Calculated properties

| Crystal | Symmetry | Case | Method | Mean distance to the nearest neighbour [Å] | Distance between the film's outermost nuclei [Å] | Shortest distance between two atoms [Å] |
|---|---|---|---|---|---|---|
| TaSiC2 | R3m | (11-20) surface, 4.8 Å film | DFT (PBE) | 1.897 | 3.382 | 1.820 |
| monoclinic ScGaO3(001) surface | C2/m | d_slab = 5.9 Å | DFT (PBE) | 1.882 | 4.604 | 1.808 |